r2SCAN+rVV10 on r2SCAN geometries run on Si(100)-(2×1):H with one H per dimer Si atom, recoil ejection of SiH from the surface, kick 25° from the outward normal at a random open azimuth to the group SiH as a whole, which has 3 Si-Si bonds to the surface and whose Si lies 1.39 Å below the highest atom, 1.18 nm² cell at 0 K (remark: the same calculation in r2SCAN missed its lab check on differences between elements' cohesive energies) finished: single-point removal energy of neutral SiH with no geometry optimization = 7.25 eV
PBEsol on r2SCAN geometries run on (101) face of low-cristobalite SiO₂ carrying 4.9 F atoms per nm², recoil ejection of O from the surface, O recoil perpendicular to and away from the surface, site 1.42 Å below the outermost atom, 2 O–Si surface bonds, cell area 1.63 nm², 0 K (remark: not checked against measurements) finished: energy to remove a neutral O atom to infinity without relaxation = 9.66 eV
DFT (r2SCAN) run on H-terminated Si₀.₅Ge₀.₅(100)-(2×1) (one H per dimer atom), recoil ejection of GeH from the surface, kick along the outward normal to the group GeH as a whole, which has 2 Ge-Ge and 1 Ge-Si bonds to the surface and whose Ge lies 1.45 Å below the highest atom, 1.22 nm² cell at 0 K (remark: not checked against measurements) finished: single-point removal energy of neutral GeH with no geometry optimization = 6.03 eV